First-principles data

At the r2SCAN+rVV10 level, monoclinic (P21/c) HfO2 with Y on 12.5% of the cation sites and W on 6.25% of the cation sites (stress-free, one quasi-random Hf26Y4W2O64 cell) shows a mean Born effective charge of Y of 3.97 e, a mean Born effective charge of Hf of 5.17 e, a mean Born effective charge of W of 6.65 e and a mean Born effective charge of O of -2.56 e.

At the r2SCAN+rVV10 level, P21/c ZrO<sub>2</sub> co-doped with 3.12% Y and 3.12% Gd on the cation sublattice, charge-compensated by vacancies on 1.56% of O sites (stress-free, one quasi-random Zr30YGdO63 cell) shows a mean Born effective charge of Y of 3.95 e, a mean Born effective charge of Zr of 5.27 e, a mean Born effective charge of Gd of 3.95 e and a mean Born effective charge of O of -2.63 e.